{"compound": "Sr4SnTe5", "space_group": "I4", "method": "r2SCAN+rVV10", "volume [Å³ per atom]": 36.3}
{"compound": "Fe3Se2S", "space_group": "Pmmn", "method": "r2SCAN meta-GGA", "computed least direct gap [eV]": 0.74}
{"compound": "NiIrCu", "space_group": "P4/nmm", "method": "r2SCAN meta-GGA", "net magnetic moment [μB per atom]": 0.00}
{"compound": "GaHfBO5", "space_group": "P21/c", "method": "r2SCAN meta-GGA", "volume [Å³ per atom]": 10.5}
{"compound": "MoMnFe", "space_group": "P4122", "method": "r2SCAN meta-GGA", "shear modulus [GPa]": 92, "Young's modulus [GPa]": 230}
{"compound": "Cs3LiSr6Si16", "space_group": "I-42d", "system": "(1 0 1) facet", "method": "r2SCAN meta-GGA", "remark": "may be polar", "surface energy [J/m²]": 0.45}
{"compound": "Ca2MgBe6Al3P9", "space_group": "P63", "system": "compare: mixture", "method": "BEEF-vdW", "formation energy in BEEF-vdW [eV per atom]": -0.589, "spread of the formation energy over BEEF-vdW's ensemble [eV per atom]": 0.166, "spread of the energy above the mixture of its competing phases [meV per atom]": 6, "share of the ensemble in which it lies below the mixture of its competing phases [%]": 0.00}
{"compound": "MnFeCo", "space_group": "Cmcm", "system": "(0 1 0) facet", "method": "r2SCAN meta-GGA", "surface energy [J/m²]": 1.62}
{"compound": "FePtSi2", "space_group": "Pmc21", "method": "GGA-PBEsol", "computed band gap [eV]": 0.00}
{"compound": "FeTiO3F", "space_group": "Cc", "method": "r2SCAN+U", "lead of parallel spins over the best other order [meV per magnetic atom]": -117}
{"compound": "Ba2Ag2WTe5", "space_group": "P-1", "method": "r2SCAN meta-GGA", "volume [Å³ per atom]": 32.2}
{"compound": "LaCoHf2N4", "space_group": "P2/c", "method": "r2SCAN meta-GGA", "largest atomic moment [μB]": 2.01, "magnetisation [T]": 0.00, "lead of parallel spins over the best other order [meV per magnetic atom]": -29}
{"compound": "Cs2NaBiBr6", "space_group": "Fm-3m", "method": "HSEsol", "computed band gap [eV]": 3.81}
{"compound": "cubic perovskite PbVO3", "method": "r2SCAN meta-GGA", "largest atomic moment [μB]": 0.87, "magnetisation [T]": 0.20, "size of the spin polarisation at Fermi level [%]": 100, "lead of parallel spins over the best other order [meV per magnetic atom]": 13}
{"compound": "La2Be2GeSi", "space_group": "P-6m2", "method": "r2SCAN meta-GGA", "formation energy [eV per atom]": -0.66}
{"compound": "antifluorite Mg2Ge", "space_group": "Fm-3m", "method": "the relaxation of a second structure type (r2SCAN)", "computed change of the functional's gap to the rutile form [eV]": -0.44, "change of volume to the rutile form [%]": 15.4}